DFT results

Crystal; Space group; Functional; Real part of the refractive index; Birefringence
HfZnF6; No. 149; r2SCAN, of the electrons alone, at long wavelengths; 1.518; 0.028
LaRbO2; No. 166; r2SCAN, of the electrons alone, at long wavelengths; 1.879; 0.152
CsV3O12Se2; No. 173; r2SCAN, of the electrons alone, at long wavelengths; 2.052; 0.293
NaLi2Sb; Imm2; r2SCAN, of the electrons alone, at long wavelengths; 2.833; 0.017
CsSbB2O6; No. 167; r2SCAN, of the electrons alone, at long wavelengths; 1.666; 0.133
double perovskite tricalcium tungstate; -; r2SCAN, of the electrons alone, at long wavelengths; 2.011; 0.038
Ba4Sb2O; No. 107; r2SCAN, of the electrons alone, at long wavelengths; 2.802; 0.067
rubidium hexafluorohafnate; No. 225; r2SCAN, of the electrons alone, at long wavelengths; 1.412; 0.000